Crystal  Symmetry  Theory  Result
cubic V$_{6}$PtSn  Pm$\bar{3}$  r2SCAN meta-GGA  V 3d PDOS per atom integrated over occupied states 4.0; occupied V 3d band centre relative to E$_{F}$ -1.66 eV; Pt 5d PDOS per atom integrated over occupied states 8.7; occupied Pt 5d band centre relative to E$_{F}$ -4.55 eV; Sn 5s PDOS per atom integrated over occupied states 1.3; occupied Sn 5s band centre relative to E$_{F}$ -8.90 eV
Cs4TlCl6  R-3  r²SCAN+rVV10  E$_{f}$ -2.0 eV per atom
rhombohedral La$_{2}$PTe  R3m  r²SCAN+rVV10  average Bader charge of La 1.58 e; average Bader charge of P -1.87 e; average Bader charge of Te -1.28 e
cubic FeZn$_{3}$  Pm$\bar{3}$m  r2SCAN meta-GGA  normalized volume derivative of the magnetic moment, (V/M)(dM/dV) 1.03; bulk modulus −V(∂P/∂V) 119 GPa
tetragonal Rb$_{3}$TiF$_{7}$  P4/mbm  r2SCAN meta-GGA  electron effective mass along c 33 m0
tetragonal VRh$_{4}$Ga$_{3}$  P4/mmm  r²SCAN with spin–orbit coupling  orbital moment of V for c-axis magnetisation -0.019 μB; m$_{orb}$(V) for M ∥ a -0.021 μB
FrSr2AtO6  R3  r2SCAN meta-GGA  calculated bandgap 1.7 eV
triclinic C$_{18}$H$_{14}$N$_{4}$O$_{2}$  P$\bar{1}$  r²SCAN+rVV10  stiffness coefficient c$_{45}$ -2.3 GPa; stiffness coefficient c$_{46}$ -0.5 GPa; stiffness coefficient c$_{56}$ -0.3 GPa
apatite-type Ba$_{5}$(PO$_{4}$)$_{3}$Br  -  r2SCAN meta-GGA  average Bader charge of Ba 1.66 e; average Bader charge of P 3.85 e; average Bader charge of O -1.59 e; average Bader charge of Br -0.77 e
trigonal HgAs$_{2}$O$_{6}$  P$\bar{3}$1m  HSE06 hybrid DFT  calculated minimum direct band gap 3.44 eV; calculated band gap with SOC 2.54 eV; calculated minimum vertical band gap in the presence of SOC 3.37 eV
orthorhombic La$_{2}$IrB$_{10}$  Pbam  r2SCAN meta-GGA  Drude plasma frequency 3.20 eV; v$_{F}$,rms 5.20 ×10⁵ m/s; figure of merit ρ$_{0λ}$ 25.7 ×10⁻¹⁶ Ω m²; lowest free-carrier plasma energy 2.80 eV; largest principal plasma frequency 3.87 eV; product of bulk resistivity and mean free path (ρ$_{0λ}$) along the optimal axis 18.5 ×10⁻¹⁶ Ω m²
Zr2Nb4In3C3  C2/c  r2SCAN meta-GGA  In 5p PDOS per atom integrated over occupied states 2.2; occupied In 5p band centre relative to E$_{F}$ -3.07 eV; C 2p PDOS per atom integrated over occupied states 3.2; occupied C 2p band centre relative to E$_{F}$ -4.34 eV